Computed values

Task: estimate the r2SCAN+rVV10 result for Cs4ReO5 (space group I4).
Answer: enthalpy of formation -1.80 eV/atom